crystal	space group	system	method	remark	hole mass (harmonic mean over directions) [m_e]
ordered Hf$_{0.5}$Zr$_{0.5}$O$_{2}$	P2$_{1}$	(2+2) SL	hybrid DFT (HSE06)	doubtful	2.707
BaMgBiH	P4/nmm	-	GLLB-SC	-	0.362
ordered CaSn$_{2}$Se$_{1.5}$S$_{1.5}$	P2/m	(1+1) SL	DFT-LDA	doubtful: the gap is so narrow that the bands may be inverted	0.127
Al$_{2}$SeSBr$_{2}$	Pm	-	r2SCAN+D3(BJ)	doubtful	1.045
ordered CsBa$_{0.5}$Sr$_{0.5}$Sb	Pccm	(1+1) SL	hybrid DFT (HSE06)	-	1.023
Ba2ZrTiO6	P4mm	2 + 2 superlattice	MS-PBEl	doubtful	1.506
ordered Rb$_{0.5}$K$_{0.5}$NbO$_{3}$	Amm2	(1+1) SL	DFT (r2SCAN)	doubtful	1.635
Ba2ZnHgO4	P21/m	2 + 2 superlattice	mBEEF	doubtful	1.564